We ran r2SCAN+rVV10 on C7H8N4S (space group P21) and found that its electron band mass is 6.60 m_e.